Calculated properties

With r²SCAN+rVV10, we obtain for the band of the torsion of CH3 bonded to Si (mixed with the skeletal bend at OH bonded to two Al; skeletal bend at Al bonded to six O; 4 modes per cell) at the reacting site before the step O-SiMe3* + AlMe3 → O-AlMe2* + SiMe4 (earlier: SiMe3(NMe2) binds at O-H and loses NMe2 as HNMe2) on hydroxylated α-Al$_{2}$O$_{3}$(0001) (15.3 bridging OH/nm²) (1.4 nm² cell) (remark: less sure, as it couples to atoms that were held) an assigned motion's contribution to the vibrational band of 47 %.

Calculations on the band of the symmetric Hf-N stretch of NH bonded to two Hf and Mo (mixed with the antisymmetric Hf-O stretch of O bonded to two Hf and Mo; one mode per cell) at the reacting site after the step N-H* + MoO2Cl2 → N-MoO2Cl* + HCl on aminated monoclinic HfO2(001), with 3.8 bridging NH2 and 3.8 bridging OH per nm² (1.1 nm² cell) with r²SCAN+rVV10 (remark: the product may have lower forms; less sure, as it couples to atoms that were held) yield an assigned motion's contribution to the vibrational band of 33 %.

Calculations on the band of the Si-I stretch of I bonded to Si (mixed with the skeletal bend at SiH2 bonded to I and O; one mode per cell) at the reacting site before the step O-SiH2I* + H2O → O-SiH2(OH)* + HI (earlier: SiH2I2 binds at O-H and loses I as HI) on hydroxylated α-cristobalite SiO$_{2}$(101) (single silanols, 4.9 OH/nm²) (1.6 nm² cell) with r²SCAN+rVV10 (remark: less sure, as it couples to atoms that were held) yield an assigned motion's contribution to the vibrational band of 69 %.